Calculations on KO2Rb in No. 39 (1/1 superlattice) with HSE06+BSE yield a binding energy E_b of the lowest-energy direct exciton of 2.619 eV. With HSE06+BSE, we obtain for Sc2VPO8 in P2/c (2 + 2 superlattice) a binding energy E_b of the lowest-energy direct exciton of 1.011 eV and an index of refraction n at a wavelength of 589 nm accounting for electron-hole attraction of 2.133.